Computed values

Compound; Symmetry; Case; Method; Remark; Result
Sr2AlGeP; P21/m; (010) surface, 12.7 Å film; HISS; doubtful: it includes the strain energy of another functional's geometry; surface energy σ 0.9 J m-2
hexagonal Zn2Ca; P63/mmc; neutral zinc vacancy defect (12-fold site), 36-atom cell, Zn-rich; vdW-DF3-opt1; doubtful: it includes the strain energy of another functional's geometry; formation enthalpy 1.2 eV
TiAg2Al; P4/mmm; (110) surface, 6.3 Å film; DFT-PBEsol; -; work function Φ 4.4 eV
tetragonal OsK2CsO4; I-4m2; -; MACE-MPA-0 (machine-learned potential); -; bulk modulus B0 31 GPa